Computed values

Q: What does r2SCAN+rVV10 give for monoclinic P21/c ZrO2 with 6.25% cation-site Sc doping and 1.56% of O sites vacant for charge compensation (clamped to the polar phase's (001) plane at +3% biaxial strain, in its own lowest orientation, one quasi-random Zr30Sc2O63 cell)?
A: The average Born effective charge of Sc is 3.90 e, the average Born effective charge of Zr is 5.26 e and the average Born effective charge of O is -2.63 e.